Simulation summary

We ran DFT (PBEsol) on polar orthorhombic (Pca21) HfO2 with Ga on 18.8% of the cation sites and compensating vacancies on 4.69% of the O sites (stress-free, one quasi-random Hf26Ga6O61 cell, lowest unconstrained path found for polarization reversal in 32 formula units) (remark: not checked against measurements) and found that its switching barrier is 71.0 meV per formula unit.